Computed values

r2SCAN gives a Zn atom (bonded to 4 O at 1.89 to 1.99 Å) (the higher in coupling of 2 such) in non-crystalline In–Ga–Zn oxide with [In]:[Ga]:[Zn] = 5:1:6 (defect-free quenched configuration #3) (remark: such values missed their lab check; a learned potential made the glass) a ⁶⁷Zn quadrupolar coupling constant C_Q of 23.5 MHz and an asymmetry ηQ of the quadrupole coupling tensor of 0.82.
HSE06 on r2SCAN geometries gives a Zn atom (bonded to 4 O; 2.87 Å from the defect) at an O vacancy holding two H (charge 0; as two H on metals; the missing O was bonded to 2 In and 1 Zn; nearest metals In at 2.0 Å, In at 2.1 Å, Zn at 2.2 Å, Ga at 2.9 Å and Zn at 3.3 Å) in amorphous InGaZnO4 (cooled at 3 K/ps) (remark: such values missed their lab check; a learned potential made the glass; the sign means little, as η is near 1) a ⁶⁷Zn quadrupolar coupling constant C_Q of 30.0 MHz.
HSE06 on r2SCAN geometries gives a Zn atom (bonded to 4 O; 3.95 Å from the defect) at interstitial H (charge -1; as a hydroxyl; nearest metals Zn at 2.2 Å, Ga at 2.3 Å, Zn at 2.5 Å, Zn at 2.6 Å and Zn at 2.7 Å) in amorphous Ga-Zn oxide (Ga:Zn = 1:5) (remark: such values missed their lab check; a learned potential made the glass; metals trap two of the electrons, and in HSE06 such forms are almost never as stable as charge +1; includes a lasting rearrangement of the glass) a ⁶⁷Zn quadrupolar coupling constant C_Q of -17.5 MHz.
r2SCAN gives a Zn atom (bonded to 4 O at 1.91 to 2.02 Å) in non-crystalline In–Ga–Zn oxide with [In]:[Ga]:[Zn] = 1:3:6 (defect-free quenched configuration #2) (remark: such values missed their lab check; a learned potential made the glass) a ⁶⁷Zn quadrupolar coupling constant C_Q of -19.6 MHz and an asymmetry ηQ of the quadrupole coupling tensor of 0.43.
r2SCAN gives a Zn atom (bonded to 5 O at 1.97 to 2.14 Å) in non-crystalline In–Ga–Zn oxide with [In]:[Ga]:[Zn] = 2:2:1 (defect-free quenched configuration #1) (remark: such values missed their lab check; a learned potential made the glass) a ⁶⁷Zn quadrupolar coupling constant C_Q of 9.1 MHz and an asymmetry ηQ of the quadrupole coupling tensor of 0.35.
r2SCAN predicts that a Zn atom (bonded to 4 O; 3.41 Å from the defect) at an O vacancy (charge 0; the missing O was bonded to 2 In and 2 Zn; nearest metals In at 1.4 Å, Zn at 2.1 Å, In at 2.7 Å, Zn at 3.2 Å and Zn at 3.3 Å) in indium zinc oxide (amorphous, 1 In per 3 Zn) (remark: such values missed their lab check; a learned potential made the glass; includes a lasting rearrangement of the glass) has a ⁶⁷Zn quadrupolar coupling constant C_Q of -9.8 MHz and an asymmetry ηQ of the quadrupole coupling tensor of 0.65.
LAK on r2SCAN geometries gives a Zn atom (bonded to 4 O; to 5 O without the defect; 3.51 Å from the defect) at an O vacancy holding two H (charge +2; as one H on metal and a hydroxyl; the missing O was bonded to 4 In; nearest metals In at 1.9 Å, In at 2.2 Å, In at 2.3 Å, In at 2.3 Å and Zn at 3.5 Å) in amorphous In-Zn oxide (In:Zn = 1:1) (remark: such values missed their lab check; a learned potential made the glass) a ⁶⁷Zn quadrupolar coupling constant C_Q of 19.3 MHz.
LAK on r2SCAN geometries gives a Zn atom (bonded to 4 O; 2.98 Å from the defect) at an O vacancy holding two H (charge +2; as one H on metal and a hydroxyl; the missing O was bonded to 2 Ga and 1 Zn; nearest metals Ga at 1.7 Å, Zn at 1.9 Å, Ga at 2.5 Å, Ga at 3.1 Å and In at 3.5 Å) in non-crystalline In–Ga–Zn oxide with [In]:[Ga]:[Zn] = 1:3:2 (remark: such values missed their lab check; a learned potential made the glass) a ⁶⁷Zn quadrupolar coupling constant C_Q of -27.2 MHz.
LAK on r2SCAN geometries predicts that a Zn atom (bonded to 4 O; 3.31 Å from the defect) at an O vacancy holding one H (charge -1; as H on metal; the missing O was bonded to 1 Ga and 2 Zn; nearest metals Zn at 1.6 Å, Zn at 1.7 Å, Zn at 2.1 Å, Zn at 2.2 Å and Zn at 3.3 Å) in non-crystalline In–Ga–Zn oxide with [In]:[Ga]:[Zn] = 1:1:4 (remark: such values missed their lab check; a learned potential made the glass; it may ionize in a larger cell; metals trap two of the electrons, and in HSE06 such forms are almost never as stable as charge +1; includes a lasting rearrangement of the glass) has a ⁶⁷Zn quadrupolar coupling constant C_Q of 21.3 MHz.
HSE06 on r2SCAN geometries predicts that a Zn atom (bonded to 4 O; 2.21 Å from the defect) at an O vacancy (charge +2; the missing O was bonded to 4 Zn; nearest metals Zn at 2.2 Å, Zn at 2.6 Å, Zn at 3.0 Å, Ga at 3.1 Å and Zn at 3.2 Å) in amorphous Ga-Zn oxide (Ga:Zn = 1:2) (remark: such values missed their lab check; a learned potential made the glass) has a ⁶⁷Zn quadrupolar coupling constant C_Q of -21.6 MHz.
HSE06 on r2SCAN geometries predicts that a Zn atom (bonded to 5 O; 3.16 Å from the defect) at an O vacancy (charge +2; the missing O was bonded to 2 In, 1 Ga and 1 Zn; nearest metals Ga at 2.0 Å, In at 2.1 Å, In at 2.5 Å, Zn at 2.6 Å and Zn at 3.2 Å) in non-crystalline In–Ga–Zn oxide with [In]:[Ga]:[Zn] = 4:2:3 (remark: such values missed their lab check; a learned potential made the glass) has a ⁶⁷Zn quadrupolar coupling constant C_Q of -14.7 MHz.
r2SCAN predicts that a Zn atom (bonded to 4 O; 3.91 Å from the defect) at an O vacancy holding one H (charge +1; as H on metal; the missing O was bonded to 1 In, 1 Ga and 2 Zn; nearest metals Zn at 1.6 Å, In at 2.0 Å, Ga at 2.5 Å, Zn at 3.1 Å and Zn at 3.3 Å) in non-crystalline In–Ga–Zn oxide with [In]:[Ga]:[Zn] = 1:1:2 (remark: such values missed their lab check; a learned potential made the glass; includes a lasting rearrangement of the glass) has a ⁶⁷Zn quadrupolar coupling constant C_Q of -12.4 MHz and an asymmetry ηQ of the quadrupole coupling tensor of 0.31.
LAK on r2SCAN geometries gives a Zn atom (bonded to 4 O; 3.64 Å from the defect) at an O vacancy (charge +2; the missing O was bonded to 3 In and 1 Zn; nearest metals Zn at 2.1 Å, In at 2.2 Å, In at 2.8 Å, In at 2.9 Å and Ga at 3.1 Å) in non-crystalline In–Ga–Zn oxide with [In]:[Ga]:[Zn] = 2:1:1 (remark: such values missed their lab check; a learned potential made the glass; includes a lasting rearrangement of the glass; the sign means little, as η is near 1) a ⁶⁷Zn quadrupolar coupling constant C_Q of -22.7 MHz.
HSE06 on r2SCAN geometries predicts that a Zn atom (bonded to 3 O and 1 H; to 4 O without the defect; 1.71 Å from the defect) at an O vacancy holding one H (charge +1; as H on metal; the missing O was bonded to 2 Ga and 2 Zn; nearest metals Zn at 1.8 Å, Zn at 2.0 Å, Ga at 2.5 Å, Zn at 3.0 Å and Ga at 3.0 Å) in gallium zinc oxide (amorphous, 1 Ga per 1 Zn) (remark: such values missed their lab check; a learned potential made the glass) has a ⁶⁷Zn quadrupolar coupling constant C_Q of -13.8 MHz.
HSE06 on r2SCAN geometries predicts that a Zn atom (bonded to 4 O at 1.91 to 1.98 Å) in indium zinc oxide (amorphous, 1 In per 2 Zn) (defect-free quenched configuration #1) (remark: such values missed their lab check; a learned potential made the glass) has a ⁶⁷Zn quadrupolar coupling constant C_Q of 13.6 MHz.
r2SCAN gives a Zn atom (bonded to 5 O; to 4 O without the defect; 2.54 Å from the defect) at interstitial H (charge +1; as a hydroxyl; nearest metals In at 2.5 Å, Zn at 2.5 Å, Zn at 2.5 Å, Ga at 2.7 Å and Ga at 3.0 Å) in non-crystalline In–Ga–Zn oxide with [In]:[Ga]:[Zn] = 3:1:2 (remark: such values missed their lab check; a learned potential made the glass) a ⁶⁷Zn quadrupolar coupling constant C_Q of -10.4 MHz and an asymmetry ηQ of the quadrupole coupling tensor of 0.67.
LAK on r2SCAN geometries gives a Zn atom (bonded to 4 O; 3.19 Å from the defect) at an O vacancy (charge +2; the missing O was bonded to 4 Zn; nearest metals Zn at 2.0 Å, Zn at 2.4 Å, Zn at 2.4 Å, Zn at 2.5 Å and Zn at 3.2 Å) in indium zinc oxide (amorphous, 1 In per 5 Zn) (remark: such values missed their lab check; a learned potential made the glass; includes a lasting rearrangement of the glass) a ⁶⁷Zn quadrupolar coupling constant C_Q of -15.7 MHz.
LAK on r2SCAN geometries predicts that a Zn atom (bonded to 5 O; 3.44 Å from the defect) at an O vacancy holding one H (charge -1; as H on metal; the missing O was bonded to 3 In and 1 Zn; nearest metals Zn at 1.8 Å, In at 1.8 Å, In at 2.2 Å, Zn at 2.9 Å and In at 3.2 Å) in amorphous In-Zn oxide (In:Zn = 2:1) (remark: such values missed their lab check; a learned potential made the glass; it may ionize in a larger cell; metals trap two of the electrons, and in HSE06 such forms are almost never as stable as charge +1) has a ⁶⁷Zn quadrupolar coupling constant C_Q of 14.7 MHz.